First-principles data

We ran HSE06+SOC on n-type carriers in AgCaP3O9 [P-1, #2] and found that its thermopower S with 1e+18 carriers/cm³ at 600 K is -519 uV/K, its thermopower S with 1e+19 carriers/cm³ at 600 K is -322 uV/K, its thermopower S with 1e+20 carriers/cm³ at 600 K is -143 uV/K and its thermopower S with 1e+21 carriers/cm³ at 600 K is -33 uV/K.

We ran HSE06+SOC on positive charge carriers (holes) in Nb2O3 [R-3, #148] and found that its thermopower S with 1e+18 carriers/cm³ at 600 K is 341 uV/K, its thermopower S with 1e+19 carriers/cm³ at 600 K is 355 uV/K, its thermopower S with 1e+20 carriers/cm³ at 600 K is 197 uV/K and its thermopower S with 1e+21 carriers/cm³ at 600 K is 53 uV/K.

We ran HSE06+SOC on n-type carriers in ZnCd3O4 [P-43m, #215] and found that its thermopower S with 1e+18 carriers/cm³ at 600 K is -363 uV/K, its thermopower S with 1e+19 carriers/cm³ at 600 K is -179 uV/K and its thermopower S with 1e+20 carriers/cm³ at 600 K is -58 uV/K.

We ran r2SCAN+SOC on positive charge carriers (holes) in WZnO4 [P2/c, #13] and found that its thermopower S with 1e+18 carriers/cm³ at 600 K is 810 uV/K, its thermopower S with 1e+19 carriers/cm³ at 600 K is 612 uV/K, its thermopower S with 1e+20 carriers/cm³ at 600 K is 414 uV/K and its thermopower S with 1e+21 carriers/cm³ at 600 K is 218 uV/K.

We ran r2SCAN+SOC on positive charge carriers (holes) in Cd2HgS3 [Cc, #9] (remark: The undoped crystal's own electrons and holes change the coefficient by 10 μV/K or more up to 10¹⁸ per cm³ at 900 K, and the second set's often at heavier doping and lower temperature too. Those values hang on the gap, and on giving electrons and holes the same relaxation time. r2SCAN usually makes a gap too narrow. HSE06 gives these bands a gap of 1.51 eV) and found that its thermopower S with 1e+18 carriers/cm³ at 600 K is 681 uV/K, its thermopower S with 1e+19 carriers/cm³ at 600 K is 483 uV/K, its thermopower S with 1e+20 carriers/cm³ at 600 K is 287 uV/K and its thermopower S with 1e+21 carriers/cm³ at 600 K is 113 uV/K.

When electrons in Rb2NaHoF6 [I4/m] is calculated with r2SCAN+SOC, the thermopower S with 1e+18 carriers/cm³ at 600 K is -495 uV/K, the thermopower S with 1e+19 carriers/cm³ at 600 K is -300 uV/K and the thermopower S with 1e+20 carriers/cm³ at 600 K is -125 uV/K.

When n-type carriers in AuBaSeF [Cmme, #67] is calculated with r2SCAN+SOC, the thermopower S with 1e+18 carriers/cm³ at 600 K is -565 uV/K, the thermopower S with 1e+19 carriers/cm³ at 600 K is -369 uV/K, the thermopower S with 1e+20 carriers/cm³ at 600 K is -192 uV/K and the thermopower S with 1e+21 carriers/cm³ at 600 K is -80 uV/K.

We ran r2SCAN+SOC on positive charge carriers (holes) in InAg2BS4 [I-4, #82] and found that its thermopower S with 1e+18 carriers/cm³ at 600 K is 711 uV/K, its thermopower S with 1e+19 carriers/cm³ at 600 K is 513 uV/K, its thermopower S with 1e+20 carriers/cm³ at 600 K is 319 uV/K and its thermopower S with 1e+21 carriers/cm³ at 600 K is 150 uV/K.

When positive charge carriers (holes) in AlAgTeSe [Cc, #9] is calculated with r2SCAN+SOC, the thermopower S with 1e+18 carriers/cm³ at 600 K is 612 uV/K, the thermopower S with 1e+19 carriers/cm³ at 600 K is 417 uV/K, the thermopower S with 1e+20 carriers/cm³ at 600 K is 245 uV/K and the thermopower S with 1e+21 carriers/cm³ at 600 K is 121 uV/K.

When positive charge carriers (holes) in PrTeCl [P4/nmm, #129] is calculated with HSE06 hybrid DFT, the thermopower S with 1e+18 carriers/cm³ at 600 K is 588 uV/K, the thermopower S with 1e+19 carriers/cm³ at 600 K is 391 uV/K, the thermopower S with 1e+20 carriers/cm³ at 600 K is 198 uV/K and the thermopower S with 1e+21 carriers/cm³ at 600 K is 60 uV/K.

When electrons in KMo3S3 [P63/m] is calculated with HSE06+SOC, the thermopower S with 1e+18 carriers/cm³ at 600 K is -2 uV/K, the thermopower S with 1e+19 carriers/cm³ at 600 K is -4 uV/K and the thermopower S with 1e+20 carriers/cm³ at 600 K is -10 uV/K.

When holes in BaSr4O5 [C2/m] is calculated with r2SCAN+SOC, the thermopower S with 1e+18 carriers/cm³ at 600 K is 821 uV/K, the thermopower S with 1e+19 carriers/cm³ at 600 K is 623 uV/K, the thermopower S with 1e+20 carriers/cm³ at 600 K is 425 uV/K and the thermopower S with 1e+21 carriers/cm³ at 600 K is 234 uV/K.